Calculated properties

* TeS3 (Im-3m): rSCAN mean density of states in a window of roughly ±0.4 eV centred on EF 0.595 states/eV per atom
* HfZrTi2N4 (I-4m2), neutral Ti vacancy (site 2 of 2), 32-atom cell: r2SCAN+SOC mean density of states in a window of roughly ±0.4 eV centred on EF 0.359 states/eV per atom
* hafnium zirconium nitride (Hf3Zr2N5) (R-3m): LDA mean density of states in a window of roughly ±0.4 eV centred on EF 0.308 states/eV per atom
* orthorhombic iron tetraboride, substitutional C impurity at the B site (7-fold site), 6.25% C: r²SCAN mean density of states in a window of roughly ±0.4 eV centred on EF 0.310 states/eV per atom